First-principles data

According to HSE06, Be on Ga's site next to interstitial F in wurtzite GaN (P63mc) (charge -1, spin 1/2, about Cs symmetry, nucleus: N with 3 Ga at 1.87 to 1.92 Å and 1 F at 2.05 Å, with the most spin) has a principal ¹⁴N hyperfine value (smallest in size) of -6.21 MHz, a principal ¹⁴N hyperfine value (middle in size) of -6.39 MHz, a principal ¹⁴N hyperfine value (largest in size) of 110 MHz and a core-polarization part of the isotropic ¹⁴N hyperfine coupling of -39.6 MHz.
At the HSE06 level, a pair made of substitutional Al on the Si site and substitutional Mg on the Si site in β-Si3N4 (P63/m) (charge 0, spin 1/2, about C1 symmetry, nucleus: N with 2 Si at 1.63 to 1.66 Å and 1 Mg at 1.92 Å, 3.07 Å from the atom with the most spin) shows a principal ¹⁴N hyperfine value (smallest in size) of 0.88 MHz, a principal ¹⁴N hyperfine value (middle in size) of 0.97 MHz, a principal ¹⁴N hyperfine value (largest in size) of 6.07 MHz and a core-polarization part of the isotropic ¹⁴N hyperfine coupling of -1.60 MHz.
At the HSE06 level, a pair made of substitutional Ga on the Al site and substitutional N on the O site in sapphire (Al2O3) (charge +2, spin 1/2, about C1 symmetry, nucleus: N with 1 O at 1.44 Å and 3 Al at 1.96 to 2.10 Å, part of the defect and with the most spin) shows a principal ¹⁴N hyperfine value (smallest in size) of -7.78 MHz, a principal ¹⁴N hyperfine value (middle in size) of -8.51 MHz, a principal ¹⁴N hyperfine value (largest in size) of 111 MHz and a core-polarization part of the isotropic ¹⁴N hyperfine coupling of -39.3 MHz.
At the HSE06 level, substitutional Cu on the B site in BN (F-43m) (charge -1, spin 1/2, about Cs symmetry, nucleus: N with 3 B at 1.49 to 1.51 Å and 1 Cu at 1.81 Å, 1.81 Å from the atom with the most spin) shows a principal ¹⁴N hyperfine value (smallest in size) of 2.19 MHz, a principal ¹⁴N hyperfine value (middle in size) of 2.28 MHz, a principal ¹⁴N hyperfine value (largest in size) of 19.4 MHz and a core-polarization part of the isotropic ¹⁴N hyperfine coupling of -5.14 MHz.